rev-vdW-DF2 predicts that *CHCC → *CCC + *H over Ru(10-15) (remark: this method missed its lab check) has an activation barrier from the adsorbed reactant of 1.21 eV.
r2SCAN+rVV10//rev-vdW-DF2 gives Mo((CH3)3CN)Cl2(a) → MoCl2(a) + (CH3)3CN(a) on molybdenum (110) (remark: the same calculation in rev-vdW-DF2 missed its lab check; a bond is so stretched that an adsorbate may be little more than its pieces) an activation barrier from the adsorbed reactant of 0.62 eV.